First-principles data

We ran r²SCAN+U on SrVF4 (space group Cmc21) and found that its G-modulus is 25 GPa and its tensile modulus is 67 GPa.
When MgPd₆Ga₈ (space group R-3, #148) is calculated with r²SCAN, the G-modulus is 44 GPa and the tensile modulus is 119 GPa.
When LiSc2TaO6 (space group Pmn21) is calculated with r²SCAN, the G-modulus is 76 GPa and the tensile modulus is 196 GPa.
When NiAs-type MnO (space group P63/mmc) is calculated with r²SCAN+U, the G-modulus is 58 GPa and the tensile modulus is 155 GPa. When MnO (Fm-3m) is measured, the shear modulus is 68.3 GPa (300 K, isotropic average). When MnO (cubic, Fm-3m) is measured, the Young's modulus is 173 GPa (polycrystal, 293 K, isotropic average from single-crystal data).
When FeInMoO₆ (space group P2₁, #4) is calculated with r²SCAN+U, the G-modulus is 42 GPa and the tensile modulus is 109 GPa.
When Li₁₆Cu₈V₇O₂₈(PO₄) (space group P1, #1) is calculated with r²SCAN+U, the G-modulus is 32 GPa and the tensile modulus is 84 GPa.
We ran r²SCAN on K2NiF4-type Ca2GeO4 (space group I4/mmm) and found that its G-modulus is 96 GPa and its tensile modulus is 239 GPa.
When LiCoMn₃O₈ (space group P2₁3, #198) is calculated with r²SCAN+U, the G-modulus is 77 GPa and the tensile modulus is 194 GPa.